Task: estimate the HSE result for TiNb2Sb (P42/mmc).
Answer: computed bandgap 0.00 eV

Q: What does HSE give for Al2IrPt (Cmme) (on the lattice of IrCuAl2)?
A: The computed bandgap is 0.00 eV.